First-principles data

Calculations on NaCu4S2O2 in P3m1 with MACE-MPA-0 (machine-learned potential) (remark: doubtful: the cell and its end members may not have kept one structure) yield a formation energy referenced to the P-3m1 phases of NaCu4S4 and NaCu4O4 of 61.34 meV/atom.